Simulation summary

| compound | case | method | remark | reaction energy with the products still adsorbed, referenced to the separated reactants [eV] |
|---|---|---|---|---|
| amorphous HfO2 with 6.7×10¹⁴ OH/cm² | reaction O-H* + ZrCp(NMe2)3 → O-Zr(C5H5)(NMe2)2* + HNMe2 (ZrCp(NMe2)3 = (cyclopentadienyl)tris(dimethylamido)zirconium) at a full inhibitor layer of butanethiol (bound by BuSH + OH* → C4H9S* + H2O; 3.3 per nm²), less one molecule per cell,, 1.19 nm² cell | r²SCAN+rVV10 | not checked against measurements; one patch of a glass that a learned potential made | -1.43 |